r²SCAN gives an In atom (with a share of the trapped electrons; neighbours O at 2.16, 2.35, 2.35 and 2.64 Å; nearest metal Ga at 3.28 Å; 3.98 Å from the defect) at interstitial H (charge -1; as a hydroxyl; nearest metals In at 2.4 Å, Zn at 2.5 Å, Ga at 2.6 Å, Zn at 2.9 Å and In at 3.0 Å) in amorphous InGaZnO$_{4}$ (remark: a learned potential made the glass; the structure isn't a minimum in HSE06; it may ionize in a larger cell; metals trap two of the electrons, and in HSE06 such forms are almost never as stable as charge +1) a gain of s electrons in the atom's sphere (relative to the same atom without the defect) of 0.29.